{"formula": "Ag6Cu(10-11) surface", "sg": "R-3", "case": "14.2 Å thick film", "xc": "MGGAC", "density of states within about 0.2 eV of the Fermi energy [states/eV per atom]": 0.295}
{"formula": "BaSrPdAg(110) surface", "sg": "F-43m", "case": "10.8 Å thick film", "xc": "LDA", "remark": "doubtful", "density of states within about 0.2 eV of the Fermi energy [states/eV per atom]": 0.664}
{"formula": "MgTiZn2", "case": "thin (110)-oriented layer, thickness t ≈ 9 Å", "xc": "r2SCAN", "density of states within about 0.2 eV of the Fermi energy [states/eV per atom]": 0.696}
{"formula": "Ru5Ir4", "sg": "I4/mmm", "case": "(100) surface, 8.0 Å film", "xc": "HSE06", "density of states within about 0.2 eV of the Fermi energy [states/eV per atom]": 0.971}
{"formula": "Pd2Ni3", "sg": "R-3m", "xc": "r2SCAN", "density of states within about 0.2 eV of the Fermi energy [states/eV per atom]": 1.204, "spin polarisation in the vicinity of the Fermi level [%]": -69.96, "largest local magnetic moment (spin contribution) [μB]": 0.890}
{"formula": "LaRhPdGa2(100) surface", "sg": "P4/nmm", "case": "4.3 Å thick film", "xc": "PBEsol", "density of states within about 0.2 eV of the Fermi energy [states/eV per atom]": 0.463}
{"formula": "SrNiGa3", "sg": "I4mm", "xc": "LDA", "density of states within about 0.2 eV of the Fermi energy [states/eV per atom]": 0.512}
{"formula": "Y4Ag3Zn(110) surface", "sg": "P4/mmm", "case": "10.1 Å thick film", "xc": "HSE06", "density of states within about 0.2 eV of the Fermi energy [states/eV per atom]": 0.754}
{"formula": "Fe8Sn(001) surface", "sg": "I4/mmm", "case": "3.6 Å thick film", "xc": "LDA", "density of states within about 0.2 eV of the Fermi energy [states/eV per atom]": 1.104, "spin polarisation in the vicinity of the Fermi level [%]": -64.83, "largest local magnetic moment (spin contribution) [μB]": 2.608}
{"formula": "Ti2Sn(001) surface", "sg": "I4/mmm", "case": "18.0 Å thick film", "xc": "LDA", "density of states within about 0.2 eV of the Fermi energy [states/eV per atom]": 1.615}
{"formula": "NiZnAs(001) surface", "sg": "P4/nmm", "case": "22.1 Å thick film", "xc": "PBEsol", "density of states within about 0.2 eV of the Fermi energy [states/eV per atom]": 0.504}
{"formula": "Pt6Cu5As(001) surface", "sg": "Immm", "case": "11.8 Å thick film", "xc": "PBEsol", "density of states within about 0.2 eV of the Fermi energy [states/eV per atom]": 0.527}
{"formula": "La3In2Ga2", "sg": "C2/m", "case": "(010) surface, 6.2 Å film", "xc": "HSE06", "density of states within about 0.2 eV of the Fermi energy [states/eV per atom]": 0.601}
{"formula": "Zn2ZrGe2(001) surface", "sg": "Cmcm", "case": "5.7 Å thick film", "xc": "HSE06", "remark": "doubtful", "density of states within about 0.2 eV of the Fermi energy [states/eV per atom]": 0.376}
{"formula": "La2PtCuGe4", "sg": "Amm2", "xc": "r2SCAN", "density of states within about 0.2 eV of the Fermi energy [states/eV per atom]": 0.322}
{"formula": "TaRh5Ga4(110) surface", "sg": "P4/mmm", "case": "6.2 Å thick film", "xc": "HSE06", "remark": "doubtful", "density of states within about 0.2 eV of the Fermi energy [states/eV per atom]": 0.429}
{"formula": "HfZrBiSb", "case": "thin (11-20)-oriented layer, thickness t ≈ 10 Å", "xc": "HSE03", "density of states within about 0.2 eV of the Fermi energy [states/eV per atom]": 0.541}
{"formula": "BaAu2Al3", "sg": "C2/m", "case": "(110) surface, 4.2 Å film", "xc": "PBEsol", "density of states within about 0.2 eV of the Fermi energy [states/eV per atom]": 0.404}
{"formula": "Au2Cu3In", "sg": "P-62m", "case": "(10-10) surface, 12.7 Å film", "xc": "optPBE-vdW", "remark": "doubtful: the cells may differ in a second way, such as a distortion that only some of them made, so their differences needn't come from the stated change", "density of states within about 0.2 eV of the Fermi energy [states/eV per atom]": 0.310}
{"formula": "SrRuSn3(100) surface", "sg": "I4mm", "case": "9.6 Å thick film", "xc": "PBEsol", "density of states within about 0.2 eV of the Fermi energy [states/eV per atom]": 0.684}
{"formula": "Sc2TaNbGe2", "case": "thin (001)-oriented layer, ~15 Å thick, outermost Sc replaced by Ti", "xc": "HISS", "density of states within about 0.2 eV of the Fermi energy [states/eV per atom]": 0.297, "spin polarisation in the vicinity of the Fermi level [%]": 61.01, "largest local magnetic moment (spin contribution) [μB]": 1.445}
{"formula": "WSi", "sg": "P4/nmm", "xc": "HSE06", "density of states within about 0.2 eV of the Fermi energy [states/eV per atom]": 0.192, "average Fermi velocity [10⁵ m/s]": 5.799}
{"formula": "MnCo4Ni4(100) surface", "sg": "I4/mmm", "case": "14.8 Å thick film", "xc": "PBEsol", "density of states within about 0.2 eV of the Fermi energy [states/eV per atom]": 1.276, "spin polarisation in the vicinity of the Fermi level [%]": -50.37, "largest local magnetic moment (spin contribution) [μB]": 2.987}
{"formula": "RuIrCo3(010) surface", "sg": "Imm2", "case": "7.1 Å thick film", "xc": "HSE06", "density of states within about 0.2 eV of the Fermi energy [states/eV per atom]": 0.380, "spin polarisation in the vicinity of the Fermi level [%]": -28.78, "largest local magnetic moment (spin contribution) [μB]": 2.226}